| formula | space group | case | theory | calculated bandgap [eV] |
|---|---|---|---|---|
| NbSn | Cmcm | (010) surface, 10.2 Å film | DFT-HSE06 | 0.0 |
| Hf₂CoNi₆ | - | (001) thin film, thickness: approx. 12 Å, indexing: ordered cell, substitution: Ru for outermost Ni | DFT-HSE06 | 0.0 |
| (101) Ag₂In₂Sn surface | No. 127 | 9.1 Å thick film | DFT-HSE06 | 0.0 |
| TaRuCu₄ | No. 216 | - | DFT-HSE06 | 0.0 |
| GaSnBi | No. 107 | - | DFT-HSE06 | 0.0 |
| MnCoB2 | Pmc21 | - | DFT-r2SCAN | 0.0 |
| (110) Co₂Ni₃ surface | No. 139 | 3.4 Å thick film | DFT-HSE06 | 0.0 |
| Mg₃RhAg₂ | - | (101) thin film, thickness: approx. 9 Å, indexing: ordered cell, substitution: Cd for outermost Ag | DFT-PBEsol | 0.0 |